Computed values

Compound & Symmetry & Case & Theory & Remark & Result \\
\hline
indium gallium oxide (amorphous, 1 In per 5 Ga) & - & O atom (bonded to 3 In and 1 Ga; 3.08 Å from the defect) at interstitial H (charge -1; as H on metal; nearest metals Ga at 1.6 Å, Ga at 1.9 Å, Ga at 2.6 Å, Ga at 2.9 Å and Ga at 3.0 Å) & LAK on r²SCAN geometries & such values missed their lab check; a learned potential made the glass; usually not the lowest form at this charge & C_Q (e²qQ/h) of ¹⁷O -2.89 MHz \\
ZnO & - & Ga_Zn–v_O pair, net magnetization 1 μB (q = +2), 0 μB (q = +1) & HSE & one charge is never the lowest (negative U); the pair isn't bound at some charges; such barriers missed their lab check, and real ones can be far lower & ΔEb for electron capture, q = +2 (classical, from potential energy curves along the configuration coordinate) 0.13 eV; electron capture barrier from Marcus theory (initial charge state +2) 0.09 eV; classical barrier for hole capture at charge state +1 (configuration-coordinate diagram) 0.02 eV; Marcus barrier for hole capture in charge state +1 0.02 eV \\
polar o-phase (Pca21) Hf0.5Zr0.5O2 (111) film with 6 layers of metal ions and vacuum on both sides & - & polar axis c, Hf and Zr in alternate planes, with 1 × (OH⁻ added on the positive face and H⁺ added on the negative face), doped with 1 Si for Hf per 45 Å² cell, dopants in the outermost cation layer at the polarization's negative face & PBEsol on r²SCAN+rVV10 geometries & the same calculation in r2SCAN+rVV10 missed its lab check; includes a lasting rearrangement of the host & E_seg(Si) relative to a mid-film site (negative means segregation is preferred) -1.369 eV per Si \\
Si3N4 & P31c & α-Si3N4-type structure, in shear on (0001) along [11-20], other stresses relaxed & r²SCAN & the indices depend on the axes' setting, which may be turned 180° about c from the usual one & modulus of rigidity at low strain 136 GPa \\
Si & - & Pd_Si–H_i pair, most stable configuration of each charge state & DD-r²SCAN & the spin is unsure & lowest principal value of the elastic dipole tensor for q = -1, EF = E_VBM (positive = expansive) -10.5 eV; middle of the three eigenvalues of the elastic dipole P, charge state q = -1, Fermi level pinned at the VBM, P > 0 for expansion 3.5 eV; elastic dipole tensor, max. principal value (q = -1, EF at VBM, > 0 for expansion) 7.3 eV \\
a-InGaZnO4 at a low density of 4.75 g/cm³ & - & O atom (neighbours Ga at 1.87 Å (which has 4 O), In at 2.07 Å (5 O), In at 2.24 Å (6 O); 1.81 Å from the defect) at an O vacancy (charge +2; the missing O was bonded to 2 In and 1 Ga; nearest metals Ga at 2.1 Å, In at 2.3 Å, In at 3.2 Å, In at 3.2 Å and Zn at 4.0 Å) & r²SCAN with a full core hole & such values missed their lab check; a learned potential made the glass; includes a lasting rearrangement of the glass & O K-edge NEXAFS onset shift referenced to the same atom without the defect 0.42 eV; change in oxygen K-edge X-ray absorption centroid energy from that of the same atom without the defect 0.13 eV \\
reaction Co(acac)3* → Co(CH3C(O)CHC(CH2)O)(acac)2* + H* on Co/Si-terminated CoSi(100) precovered with 20.5 Co per nm² & - & 1.56 nm² cell, acac: acetylacetonate & rev-vdW-DF2 & this method missed its lab check on clean surfaces' barriers & intrinsic activation energy of the surface step, from the adsorbed reactant 0.09 eV; transition-state energy referenced to the vapour-phase reactant -2.70 eV; transition-state energy relative to that on the clean surface, both referenced to the gas phase -1.27 eV \\
InAs (F-43m) with Ca replacing 3.12% of the In atoms (5.6×10²⁰ cm⁻³) & - & neutral dopants in a periodic supercell, lattice constants fixed at the undoped r2SCAN+rVV10 values, without SOC & HSE06 on r²SCAN geometries & this method missed its lab check & calculated band gap change of the undoped host at the same hole concentration in a jellium background -0.008 eV; increase in the optical gap ΔEg,opt (undoped host, equal hole density in jellium) 0.382 eV; m*_opt (undoped host + jellium, same hole concentration) 0.449 mₑ; unscreened plasma energy of the pristine host with as many holes and a uniform compensating background charge 1.31 eV \\
reaction Al(CH3CH(CH2)CH3)2* + Ni(tmeda)Cl2* → Al(CH3CH(CH2)CH3)2Cl* + Ni(tmeda)Cl* on Al/Ni-terminated NiAl(110) & - & tmeda: tetramethylethylenediamine & harmonic transition-state theory on r²SCAN+rVV10//rev-vdW-DF2 & the same calculation in rev-vdW-DF2 missed its lab check on barriers; the path may rise further; only an estimate, as no saddle converged; further bonds break past the saddle & lg(kf/s⁻¹) at 200 °C, site-normalised, unit coverages 8.5; lg(kf/s⁻¹) at 300 °C, site-normalised, unit coverages 9.1; lg(kf/s⁻¹) at 400 °C, site-normalised, unit coverages 9.5; log10 of the reverse rate constant in s⁻¹ at 300 °C, per site at unit coverages 3.6 \\
(Se_S–V_S) pair, both in one S plane, in free-standing trigonal-prismatic (2H) monolayer MoS2 & - & - & HSE & not checked against measurements & binding energy for neutral defects (isolated defects minus complex) 0.01 eV \\
a free-standing (101) film of 8 cation layers cut from polar orthorhombic (Pca21) HfO2 & - & polar axis c, with 3 HCl taken up on each face per 36 Å² cell & r²SCAN+rVV10 & not checked against measurements; it may have no barrier to the lower form; only metastable & d̄(Cl) for Cl bound to 1 cation at the positive polar face 2.39 angstrom; mean Bader charge, Cl with CN = 1 (cations), positive-polarization face -0.63 e; mean bond length of chlorine with 3 cation neighbours on the positively polarised face 2.73 angstrom; average Bader charge of 3-fold coordinated Cl on the positive polar surface -0.68 e; mean bond length of oxygen with 3 cation neighbours on the positively polarised face 2.12 angstrom; average Bader charge of 3-fold coordinated O on the positive polar surface -1.30 e \\
RuAl & Pm-3m & Cd migration by the vacancy mechanism, on Ru's site, paired with a vacancy of Ru, rich limits set by the pure elements or spontaneous vacancies, ignoring other compounds & r²SCAN & this method missed its lab check; an upper bound; diffusion in real samples may be far faster & diffusion activation energy at the equilibrium vacancy concentration under Ru-rich conditions 3.89 eV; diffusion activation energy at the equilibrium vacancy concentration under Al-rich conditions 2.47 eV \\